Computed values

monoclinic silicon diselenide [#14], Bi atom occupying a Si lattice site (Bi_{Si}) (site 1 of 2), 1 in 8 | r2SCAN+rVV10 (remark: doubtful: it includes the strain energy of another functional's geometry) | ΔE_sub 1.6 eV
γ-magnesium orthogermanate, Be atom occupying a Mg lattice site (Be_{Mg}), 1 in 8 | hybrid DFT (HSE06) (remark: doubtful: it includes the strain energy of another functional's geometry) | ΔE_sub 1.5 eV
CaPd4Ge2 [P42/mnm], Li substituting for Pd, 1 in 16 | r2SCAN+rVV10 | ΔE_sub 0.3 eV
Hf₂SnS₆, sheet | hybrid DFT (HSE06) | IP 7.3 eV
rhombohedral Ba₂Pt₂Al [#166], (10-11) surface plane, 15.0 Å film | DFT-PBEsol (remark: doubtful: the cells may differ in a second way, such as a distortion that only some of them made, so their differences needn't come from the stated change) | average DOS within approximately ±0.2 eV of the Fermi level 0.656 states/eV per atom
orthorhombic Y₃Ni₂Si₂ [#71], (010) surface plane, 4.1 Å film | DFT (r2SCAN) | surface energy σ 1.5 J/m²
tetragonal CaSi₃ [#139], Bi atom occupying a Si lattice site (Bi_{Si}) (site 2 of 2), 1 in 48 | hybrid DFT (HSE06) | average DOS within approximately ±0.4 eV of the Fermi level 0.274 states/eV per atom
monoclinic WMoS₃Se [#10], sheet, 2 layers | TM (remark: doubtful) | electron effective mass 0.62 m_e